Simulation summary

Mg3CdZn3O7 [R3m, no. 160], ε_biax = +2.4% in the (0001) plane; PBEsol; theoretical band gap 0.64 eV
Mg6SiGe3 [Immm]; r²SCAN; theoretical band gap 0.00 eV